Simulation summary

LDA (VWN) run on Ba4Po3Te [No. 221] (remark: doubtful: it includes the strain energy of another functional's geometry) finished: BaPo–BaTe mixing energy (Fm-3m endmembers as reference) = 3.009 meV/atom